DFT results

According to r2SCAN, Mn on Si's site in Si2N2O in Cmc21 (in its lowest form at each charge) (remark: the supercell may bias an open shell's anisotropy; not checked against measurements) has a lowest principal elastic dipole moment at charge 0 (positive sign: defect expands the lattice) of 0.7 eV, a P_2 (q = 0), elastic dipole tensor eigenvalue with P_1 ≤ P_2 ≤ P_3 (positive for expansion) of 2.5 eV and a largest principal value of the elastic dipole tensor in charge state 0 (positive for lattice expansion) of 8.1 eV.